Q: What does DFT-PBEsol give for Hf$_3$ZrN$_4$O$_2$ (Amm2) (remark: doubtful: it relaxed to a cell whose proportions differ from the given one's by over 8%)?
A: The enthalpy of formation is -2.31 eV/atom.

Q: What does DFT-HSE06 give for perovskite sodium iron trifluoride?
A: The calculated E$_{gap}$ is 3.34 eV.

Task: estimate the DFT-r2SCAN result for neutral V$_{\mathrm{Ir}}$ in Ca$_2$IrB (R3m) (simulation box of 28 atoms).
Answer: average displacement of first-nearest-neighbor atoms away from the defect site 0.365 angstrom and maximum host-atom displacement Δr$_{max}$ 0.367 angstrom

Task: estimate the rVV10 result for neutral V$_{\mathrm{Te}}$ (site 1 of 4) in Ga$_8$Te$_4$Se$_3$S (P1) (simulation box of 32 atoms).
Answer: average displacement of first-nearest-neighbor atoms away from the defect site -0.187 angstrom and maximum host-atom displacement Δr$_{max}$ 0.579 angstrom

Q: What does DFT-r2SCAN give for the (110) surface of HfAgCuIn (F-43m) (9.2 Å film)?
A: The electron work function is 4.60 eV.

Q: What does DFT (LDA) give for Y3Cu4Si2 (C2/m)?
A: The enthalpy of formation is -0.55 eV/atom.

Q: What does DFT (LDA) give for a sheet of PtS2 (P63mc) (4 layers)?
A: The calculated E$_g$ (direct) is 0.948 eV.

Task: estimate the HISS result for BiAs3Se6 (P21/m).
Answer: electron band mass 0.18 mₑ